Computed values

rhombohedral Na4Cd3PaO8 (space group R-3m, rhombohedral) by DFT (r2SCAN) => plasma energy 0.96 eV, root-mean-square Fermi velocity 1.59 ×10⁵ m/s, ρ0 × λ 90.1 ×10⁻¹⁶ Ω m², smallest principal plasma frequency 0.26 eV, largest principal value of ωp 1.16 eV, ρ0λ along the best axis 62.0 ×10⁻¹⁶ Ω m²